{"formula": "calcium titanium oxide Ca4Ti4O11", "sg": "P1, No. 1", "xc": "r²SCAN+rVV10", "remark": "the magnetic order is undecided", "maximum atomic magnetic moment μ_max [μB]": 0.30, "magnetic polarization J [T]": 0.10, "abs((N_↑ − N_↓)/(N_↑ + N_↓)) at EF [%]": 67, "FM stabilisation energy against the most favourable competing order [meV per magnetic atom]": 4}
{"formula": "RuW23N48", "sg": "C222", "xc": "DFT-r2SCAN", "heat of formation [eV/atom]": -0.24}
{"formula": "ErAsSe", "sg": "Pnma", "case": "(100) surface", "xc": "DFT-r2SCAN", "remark": "4f levels left out", "E_vac − E_VBM [eV]": 5.83}
{"formula": "scandium tungsten carbide Sc5W2C7", "sg": "Cmmm, No. 65", "case": "(041) face", "xc": "r²SCAN+rVV10", "E_surf [J/m²]": 1.83}
{"formula": "NaLuS2O8", "sg": "I-4, No. 82", "xc": "DFT-r2SCAN", "total (electronic + ionic) dielectric constant ε0 for screening of a point charge": 10.8}
{"formula": "Sc-Os-Al compound Sc2OsAl", "sg": "P4/mmm, No. 123", "xc": "DFT-r2SCAN", "calculated VBM–CBM gap [eV]": 0.00}
{"formula": "Zr15MnSi16", "sg": "C2", "xc": "DFT-r2SCAN", "remark": "the magnetic order is undecided", "net spin moment [μB/atom]": 0.11}
{"formula": "Ba3Ge2B6O16", "sg": "P-1", "xc": "DFT-r2SCAN", "shear modulus of elasticity [GPa]": 43, "Young's modulus E [GPa]": 111}
{"formula": "β-vanadia", "case": "N_O center", "xc": "the study of a defect (r²SCAN+rVV10, along one configuration coordinate)", "Huang–Rhys parameter S of the defect center": 9.6, "width of the acceptor-related luminescence band at room temperature [eV]": 0.533}
{"formula": "RuCeAsN", "sg": "P4/nmm, No. 129", "xc": "r²SCAN+rVV10", "V/N [Å^3/atom]": 16.9}
{"formula": "Sc3P2Se", "sg": "P-3m1, No. 164", "case": "(10-12) face", "xc": "RPBE", "E_ads(N) from RPBE [eV]": 0.29}
{"formula": "barium calcium oxide Ba2CaO3", "sg": "P-3m1, No. 164", "case": "O_i center", "xc": "r²SCAN, against HSE06's band edges", "acceptor level position above Ev [eV]": 2.35, "trap depth of the deepest defect level, relative to the nearest band edge [eV]": 1.32}
{"formula": "V2O11Se2", "sg": "P21/c, No. 14", "xc": "DFT-r2SCAN", "shear modulus of elasticity [GPa]": 20, "Young's modulus E [GPa]": 51}
{"formula": "zinc blende cadmium(II) selenide", "sg": "F-43m, No. 216", "xc": "DFT-HSE06", "calculated lowest direct bandgap [eV]": 1.47, "calculated band gap including spin-orbit coupling [eV]": 1.34, "mass density [g/cm³]": 5.48, "E_hull (compound itself excluded from the hull) [meV/atom]": -432, "lab value": "band gap 1.7 eV (zincblende, 300 K), density 5.655 g/cm³ (zincblende, 300 K)"}
{"formula": "dicalcium magnesium disilicate", "sg": "P-421m, No. 113", "case": "(111) face", "xc": "DFT-r2SCAN", "E_surf [J/m²]": 1.14}
{"formula": "Mg-Rh-In compound Mg2RhIn5", "sg": "P4/mmm, No. 123", "xc": "DFT-r2SCAN", "mass density [g/cm³]": 6.71, "E_hull (compound itself excluded from the hull) [meV/atom]": 96, "E_coh [eV/atom]": 2.78, "total DOS at the Fermi energy [per eV per atom]": 0.37}
{"formula": "magnesium cadmium telluride Mg2CdTe3", "sg": "Cc, No. 9", "case": "V_Cd^{0} center, Cd-rich", "xc": "r²SCAN+rVV10", "formation energy [eV]": 3.40}
{"formula": "calcite-type ferric borate", "xc": "r²SCAN+U", "mass density [g/cm³]": 4.23, "E_hull (compound itself excluded from the hull) [meV/atom]": -20, "lab value": "density 4.28 g/cm³ (trigonal, 298 K, X-ray density)"}
{"formula": "scandium bismuth selenide Sc3Bi2Se", "sg": "P63/mmc, No. 194", "case": "(10-12) face", "xc": "r²SCAN+rVV10", "E_vac − EF [eV]": 3.86}
{"formula": "Mg2PtGe", "sg": "P63/mmc", "xc": "DFT-r2SCAN", "mass density [g/cm³]": 7.46, "E_hull (compound itself excluded from the hull) [meV/atom]": 11, "E_coh [eV/atom]": 3.85, "total DOS at the Fermi energy [per eV per atom]": 0.18}
{"formula": "magnesium zirconium nitride MgZr2N3", "sg": "Pnma, No. 62", "case": "N_i center", "xc": "DFT-r2SCAN", "N binding energy (one added atom) [eV]": -2.41, "excess volume of the cell with one added N atom over the pristine cell [Å³]": 8.1, "net spin moment change of the simulation cell after inserting one nitrogen atom [μB]": 0.00}
{"formula": "thallium sesquioxide", "sg": "R-3c, No. 167", "xc": "DFT-r2SCAN", "heat of formation [eV/atom]": -0.76, "lab value": "Tl2O3 (Ia-3): formation enthalpy -390.37 kJ/mol, or -0.80918 eV/atom (298 K)"}
{"formula": "manganese tetraboride", "sg": "Pnnm, No. 58", "case": "(101) face", "xc": "DFT-r2SCAN", "adsorption energy of intact H2O (r²SCAN) [eV]": -0.31}
{"formula": "aluminum molybdenum oxide Al2MoO6", "sg": "P42/mnm, No. 136", "xc": "r²SCANh", "net spin moment [μB/atom]": 0.00}
{"formula": "ordered Hg0.25Zn0.75Se", "sg": "Pmn21, No. 31", "xc": "r²SCAN+rVV10", "incompressibility [GPa]": 64}
{"formula": "Nb-Pd-Ag compound NbPd6Ag", "sg": "Cmmm, No. 65", "case": "(101) face", "xc": "DFT-r2SCAN", "E_surf [J/m²]": 1.52}
{"formula": "thorium tantalum carbide ThTaC2", "sg": "Pnma, No. 62", "case": "(001) face", "xc": "DFT-r2SCAN", "E_surf [J/m²]": 2.06}
{"formula": "AgCaAsO4", "sg": "Cmcm, No. 63", "xc": "r²SCANh", "calculated lowest direct bandgap [eV]": 3.76, "mass density [g/cm³]": 4.93, "E_hull (compound itself excluded from the hull) [meV/atom]": -11}
{"formula": "zinc manganese palladium oxide Zn2MnPd2O8", "sg": "C2/m, No. 12", "case": "(100) face", "xc": "r²SCAN+U", "E_surf [J/m²]": 0.45}
{"formula": "koutekite (Cu5As2)", "case": "(121) face", "xc": "DFT-r2SCAN", "remark": "perhaps lowered by a distortion", "E_surf [J/m²]": 0.51}
{"formula": "IrCuB", "sg": "Fdd2", "case": "(210) surface", "xc": "DFT-r2SCAN", "E_vac − EF [eV]": 5.03}
{"formula": "zirconium tantalum germanide Zr2TaGe2", "sg": "P4/mbm, No. 127", "xc": "r²SCAN+rVV10", "mass density [g/cm³]": 9.27, "E_hull (compound itself excluded from the hull) [meV/atom]": 17, "E_coh [eV/atom]": 6.50, "total DOS at the Fermi energy [per eV per atom]": 0.35}